{"compound": "Pt6Pd5V", "space_group": "Immm", "method": "r2SCAN + spin-orbit coupling", "local orbital moment on V for spin quantisation along the c axis [Bohr magnetons]": 0.037}
{"compound": "Au2NiFe", "space_group": "P4mm", "method": "r2SCAN + spin-orbit coupling", "local orbital moment on Fe for spin quantisation along the c axis [Bohr magnetons]": 0.047, "Fe orbital magnetic moment (spin quantization axis along a) [Bohr magnetons]": 0.035}
{"compound": "Ga3MnLa", "space_group": "I-4m2", "method": "r2SCAN + spin-orbit coupling", "local orbital moment on Mn for spin quantisation along the c axis [Bohr magnetons]": 0.010, "Mn orbital magnetic moment (spin quantization axis along a) [Bohr magnetons]": 0.007}
{"compound": "CoNi2RhIr", "space_group": "P21/m", "method": "r2SCAN + spin-orbit coupling", "orbital moment μ_L of Co for spins parallel to [1 0 0.03] [Bohr magnetons]": 0.070, "orbital moment μ_L of Rh for spins parallel to [1 0 0.03] [Bohr magnetons]": 0.057, "orbital moment μ_L of Ir for spins parallel to [1 0 0.03] [Bohr magnetons]": 0.049, "orbital magnetic moment of rhodium with spins along the b axis [Bohr magnetons]": 0.055, "orbital magnetic moment of iridium with spins along the b axis [Bohr magnetons]": 0.055}
{"compound": "Ga10MnLa2", "space_group": "I4/mmm", "method": "r2SCAN + spin-orbit coupling", "local orbital moment on Mn for spin quantisation along the c axis [Bohr magnetons]": 0.003, "La orbital magnetic moment (spin quantization axis along a) [Bohr magnetons]": -0.006, "Mn orbital magnetic moment (spin quantization axis along a) [Bohr magnetons]": 0.027}
{"compound": "PdCo2Nb", "space_group": "P4/mmm", "method": "r2SCAN + spin-orbit coupling", "local orbital moment on Nb for spin quantisation along the c axis [Bohr magnetons]": -0.006}
{"compound": "Mn2Rb3F7", "space_group": "I4/mmm", "method": "r2SCAN + spin-orbit coupling", "local orbital moment on Mn for spin quantisation along the c axis [Bohr magnetons]": 0.002, "orbital moment μ_L of Mn with magnetisation parallel to [1 −1 0] [Bohr magnetons]": 0.002}
{"compound": "GaCu4Mn", "space_group": "Cmmm", "method": "r2SCAN + spin-orbit coupling", "orbital magnetic moment of manganese with spins along the b axis [Bohr magnetons]": 0.014, "local orbital moment on Mn for spin quantisation along the c axis [Bohr magnetons]": 0.010}
{"compound": "LiFeMo2O8", "space_group": "P-1", "method": "r2SCAN + spin-orbit coupling", "orbital moment μ_L of Fe for spins parallel to [0.38 1 0.69] [Bohr magnetons]": 0.013, "orbital moment μ_L of Fe for spins parallel to [1 −0.16 0.48] [Bohr magnetons]": 0.013}
{"compound": "Ru2Cu3LiO6", "space_group": "C2/m", "method": "r2SCAN + spin-orbit coupling", "orbital magnetic moment of ruthenium with spins along the b axis [Bohr magnetons]": 0.057, "Ru orbital magnetic moment (spin quantization axis along a) [Bohr magnetons]": 0.056}
{"compound": "Al8Fe4Lu", "space_group": "I4/mmm", "method": "r2SCAN + spin-orbit coupling", "local orbital moment on Lu for spin quantisation along the c axis [Bohr magnetons]": -0.019, "local orbital moment on Fe for spin quantisation along the c axis [Bohr magnetons]": 0.055, "Lu orbital magnetic moment (spin quantization axis along a) [Bohr magnetons]": -0.016, "Fe orbital magnetic moment (spin quantization axis along a) [Bohr magnetons]": 0.052}
{"compound": "V2FeSi", "space_group": "Ama2", "method": "r2SCAN + spin-orbit coupling", "local orbital moment on Fe for spin quantisation along the c axis [Bohr magnetons]": 0.035, "Fe orbital magnetic moment (spin quantization axis along a) [Bohr magnetons]": 0.033}